Simulation summary

r2SCAN+rVV10 predicts that the reaction Ga-O + HBr → Ga-Br + H-O of one molecule with one Ga-O bond in amorphous phase of InGaZnO4 (in the product, attacked Ga[4O] on a representative 1.84 Å bond, leaving O[2Ga, 1Zn] at 118° and 122° to the bond) (remark: a learned potential made the glass; other bonds change too; the molecule falls apart with no barrier; the attacked bond doesn't fully break) has a r(Ga_attacked–O_leaving) of 1.98 Å, a r(Ga_attacked–Br_molecule) of 2.50 Å, a separation between the incoming molecule's Br and the transferred H of 3.10 Å and a r(leaving O···transferred H) of 0.98 Å.